r2SCAN gives CaCuSbSe3 [P21/m] a nearest neighbours (Cu–Se) of 2.47 Å, a nearest neighbours (Sb–Se) of 2.81 Å and a nearest neighbours (Ca–Se) of 3.01 Å.
r2SCAN+rVV10 gives As$_{2}$SSe$_{2}$ [R-3m] a bulk modulus of 41 GPa.
r2SCAN gives Ga$_{8}$NiY$_{2}$ [P4/mmm] a unscreened plasma energy of free electrons of 5.37 eV, a least unscreened plasma energy over polarisations of 3.85 eV, a lowest plasmon of 14.54 eV, a plasmonic quality −ε1/ε2 at 633 nm of 0.19, a sunlight absorbed by an opaque piece of 32 % and a daylight through a 10 nm film of 14 %.
r2SCAN gives Pt8ZnB2 [C2/m] a resistivity times mean free path along worst axis of 17.4 ×10⁻¹⁶ Ω m².
r2SCAN predicts that Hf$_{2}$N$_{2}$Te [P-3m1] has a formation energy of -1.63 eV per atom.
HSE06 predicts that AsLiOPu [P4/nmm] has a theoretical band gap of 0.00 eV.
r2SCAN+rVV10 predicts that PaSe$_{4}$Tl$_{3}$ [Cmmm] has an energy above hull of 0.0 meV/atom, a cohesive energy of 4.03 eV/atom, a density of 7.81 g/cm³ and a formation energy with spin-orbit coupling of -0.892 eV/atom.
r2SCAN gives IrRu$_{5}$V$_{2}$ [Cm] a formation energy of -0.24 eV per atom.
r2SCAN predicts that IrPdSi$_{2}$ [Pmc2$_{1}$] has a reflectance (450 nm) of 47 %, a reflectance (550 nm) of 41 %, a reflectance (633 nm) of 45 % and a reflectance (650 nm) of 46 %.
r2SCAN predicts that AcAg$_{2}$Cs$_{3}$F$_{9}$ [P-3m1] has a nearest neighbours (Ag–F) of 2.28 Å, a nearest neighbours (Ac–F) of 2.39 Å and a nearest neighbours (Cs–F) of 3.02 Å.
r2SCAN predicts that argyrodite ClLi$_{6}$O$_{5}$P has an elastic constant (C11) of 108 GPa, an elastic constant (C12) of 44.4 GPa and an elastic constant (C44) of 27.6 GPa.
r2SCAN gives As$_{2}$CoIrMg$_{2}$ [Ibam] a states at the Fermi level of 0.32 per eV per atom.
r2SCAN+rVV10 predicts that Cs3SbAt [C2/m] has an energy above hull of 34 meV/atom, a density of 4.45 g/cm³ and a formation energy with spin-orbit coupling of -0.939 eV/atom.
r2SCAN gives AlCa$_{2}$Ni$_{4}$P$_{3}$ [P-4m2] a quadrupole coupling size (Al) of 10.9 MHz and a highest NQR line (Al) of 3.27 MHz.
r2SCAN predicts that Cu$_{2}$In$_{3}$Mg$_{3}$Rh [P-62m] has a colour CIELAB (L*) of 84, a colour CIELAB (a*) of 0.00, a colour CIELAB (b*) of -2 and a colour CIELAB (C*) of 2.
r2SCAN+rVV10 gives KO$_{2}$PdRb$_{2}$ [Pnnm] a largest spin moment within a sphere of 0.46 μB and a best other order less best altermagnet of -2.1 meV per magnetic atom.
r2SCAN predicts that BaNb2Xe5F22 [Fmmm] has a nearest neighbours (Nb–F) of 1.90 Å, a nearest neighbours (Xe–F) of 2.01 Å and a nearest neighbours (Ba–F) of 2.76 Å.
r2SCAN+rVV10 gives Cl$_{5}$InPu [C2/c] a sizes of spin moments (with spin-orbit coupling, Pu) of 3.68 μB and a net spin moment (with spin-orbit coupling) of 3.85 μB per formula unit.
r2SCAN gives HgZnS2 [Pna21] a gap slope with pressure of 36.9 meV/GPa, a theoretical gap slope with log volume of -2.49 eV, a theoretical least direct gap slope with log volume of -2.49 eV and a hydrostatic bulk modulus of 67.7 GPa.
r2SCAN gives Na$_{2}$O$_{8}$PWYb [Ibca] a nearest neighbours (P–O) of 1.53 Å, a nearest neighbours (W–O) of 1.77 Å, a nearest neighbours (Yb–O) of 2.24 Å and a nearest neighbours (Na–O) of 2.27 Å.
r2SCAN gives B$_{8}$MgTa$_{3}$ [P6/mmm] a states at the Fermi level per eV per atom of its element (Ta 5d) of 0.55 and a states at the Fermi level per eV per atom of its element (B 2p) of 0.11.
r2SCAN+rVV10 predicts that S$_{2}$Sc$_{2}$Te [Immm] has an elastic constant (C44) of 18.6 GPa, an elastic constant (C55) of 43.9 GPa and an elastic constant (C66) of 36.4 GPa.
HSE06 predicts that Ba8Ni6N7 [C2/c] has a theoretical band gap of 0.79 eV.
r2SCAN predicts that Mn$_{3}$Ni$_{2}$Pt$_{3}$ [Immm] has a field gradient Vzz (Ni) of -1.52 ×10²¹ V/m², a field gradient's asymmetry (Ni) of 0.55, a quadrupole coupling size (Ni) of 5.94 MHz and a highest NQR line (Ni) of 3.12 MHz.